Simulation summary

| Crystal | Space group | System | Theory | Remark | Result |
|---|---|---|---|---|---|
| MnP-type PdGe | No. 62 | (010) surface plane, film thickness 7.1 Å | DFT-r2SCAN | - | electronic density of states near the Fermi level (within about 0.4 eV) 0.412 states/eV per atom |
| AlCd2AgTe4 | No. 25 | - | PBE+D4 | - | electronic density of states near the Fermi level (within about 0.4 eV) 0.050 states/eV per atom |
| SrLi4N2 | No. 141 | - | DFT-PBEsol | - | ΔEf -0.51 eV per atom |
| Al3Co | No. 166 | (11-20) surface plane, film thickness 5.6 Å | DFT-PBEsol | - | magnetic moment 0.21 Bohr magnetons per atom |
| ordered Sr0.5Ca0.5Mg2 | No. 186 | - | DFT-PBE | - | ρ_calc 2.089 g/cm³; average distance from each atom to its closest neighbor 3.315 angstrom; a 6.366 angstrom; c-axis lattice parameter 10.19 angstrom; average bond length from Ca to its 16 closest atoms 3.746 angstrom; average bond length from Sr to its 16 closest atoms 3.747 angstrom |
| Ag3Ni2 | No. 12 | - | PET-OMat-S (machine-learned potential) | - | K0 117 GPa |
| NiAs-type SnAu | - | (10-10) surface plane, film thickness 11.5 Å | DFT-PBE | - | average distance from each atom to its closest neighbor 2.840 angstrom; geometric slab thickness excluding atomic radii 9.718 angstrom; shortest interatomic contact 2.816 angstrom |
| PtSnS4 | No. 10 | sheet, 3-layer-thick film | PBE+D3(BJ) | - | average distance from each atom to its closest neighbor 2.429 angstrom; geometric thickness (center to center of the outermost atoms) 13.48 angstrom; average layer spacing d_avg 5.331 angstrom |
| Al2GaN3 | No. 8 | neutral hydrogen in an interstitial position, 24-atom supercell | DFT (LDA) | doubtful: the moment doesn't fit the electron count, so bands are partly filled on this k-mesh | net spin magnetisation per cell 0.875 μ_B; largest local spin magnetic moment μ_spin 0.231 μ_B |
| Al2Zn3Pt3 | No. 6 | neutral vacant platinum site (site 2 of 3), 32-atom supercell, elemental reference states | DFT-r2SCAN | - | formation enthalpy 1.69 eV |
| ordered CaInSb0.25As0.75 | No. 160 | substitutional phosphorus impurity at the antimony site, substituted fraction x = 1/4 | PET-MAD-S 1.6 (machine-learned potential) | - | substitutional energy -0.30 eV |
| SnPdAg2 | No. 59 | (100) surface plane, film thickness 9.3 Å | DFT-PBE | - | WF 4.58 eV |
| ordered YSc1.5AlIn0.5N4 | No. 25 | - | DFT-PBEsol | doubtful: it includes the strain energy of another functional's geometry | ΔEf -1.41 eV per atom |
| Li2CdPd | Fm-3m | - | DFT-PBE | - | V/N 15.4 Å³/atom |
| Al2S3 | No. 167 | (10-11) surface plane, film thickness 5.0 Å | PBE+D3 | - | E_vac − E_CBM 4.15 eV |
| LuGaO3 | No. 8 | neutral vacant lutetium site (6-fold site), 30-atom supercell | WC | - | computed widest DOS gap near the Fermi level EF 2.296 eV; computed electronic gap between occupied and empty levels 0.000 eV |
| SnGeH | - | sheet | DFT-PBE | - | computed E_gap 0.00 eV |
| PtSSe | No. 156 | neutral hydrogen in an interstitial position, 24-atom supercell | PBE+D3(BJ) | doubtful | net spin magnetisation per cell 0.204 μ_B; largest local spin magnetic moment μ_spin 0.035 μ_B |
| Sn4Ge3C | No. 215 | - | DFT-PBEsol | - | ΔEf 0.35 eV per atom |
| ordered W0.5Mo0.5Se2 | No. 51 | sheet, 4-layer-thick film | PBE+D3(BJ) | doubtful | average electron effective mass 0.70 m0 |
| AlNiRuTi | No. 99 | (110) surface plane, film thickness 8.7 Å | DFT-PBEsol | - | WF 4.58 eV |
| In2GaAs3 | I-4m2 | neutral As vacancy (next to 2 Ga and 2 In), 30-atom cell, from the pure elements | MACE-MPA-0 (machine-learned potential) | - | formation enthalpy 2.08 eV |
| NbSi2C3 | No. 156 | neutral native niobium interstitial, 24-atom supercell, elemental reference states | DFT-PBE | doubtful: it includes the strain energy of another functional's geometry | formation enthalpy 4.60 eV |
| 1T-PtSe2 | P-3m1 | sheet, 2 layers | PBE+D3(BJ) | - | E_vac − E_CBM 4.58 eV |